Computed values

| crystal | space group | system | method | result |
|---|---|---|---|---|
| ordered AlSe$_{0.5}$S$_{0.5}$ | No. 65 | periodic 1/1 multilayer | r2SCAN | volume 18.8 Å³ per atom |
| Sc$_{3}$CuPt | No. 13 | periodic 2/2 multilayer | HSE06 | density of states within about 0.4 eV of the Fermi level 0.531 states/eV per atom |
| NaLiPbGeBr$_{3}$Cl$_{3}$ | No. 146 | periodic 2/2 multilayer | PET-OMat-S (machine-learned potential) | volume 30.9 Å³ per atom |
| HfBiTe | - | two-dimensional structure | rev-vdW-DF2 | calculated band gap 0.00 eV |